According to GLLB-SC, AlNaTe2 (space group No. 140) (-1.5% (001) biaxial strain, out-of-plane dimension fixed) (remark: doubtful) has a mh* (harmonic average over directions) of 0.505 mₑ.
At the revPBE level, MoNbN2 (space group No. 164) (+3% (0001) biaxial strain) shows a computed band gap of 0.0 eV.
At the DFT-LDA level, ordered Ba0.5Sr0.25Ca0.25TiO3 (space group No. 139) (-2% (110) biaxial strain) (remark: doubtful) shows an E_strain of 12.07 meV atom⁻¹.
At the GGA-PBEsol level, ordered Sn0.5Ge0.5O2 (space group No. 65) (+1% (001) biaxial strain) shows a maximum first-shell bond length around oxygen of 2.104 Å and an ε⊥ (normal to the (001) plane) of -0.674 %.